Calculated properties

Compound, System, Method, Remark, Electron affinity [eV]
TlGaSSe, sheet, HSE06@PBE, doubtful, 4.66